Calculated properties

When Cd3Hg2S5 (R3m) (-1% uniaxial strain along [0001]) is calculated with PBEsol+D3, the mean atomic volume is 24.4 A^3/atom.

When BaMgAg₂Al₂ (P3̄m1) is calculated with r2SCAN, the mean atomic volume is 24.1 A^3/atom.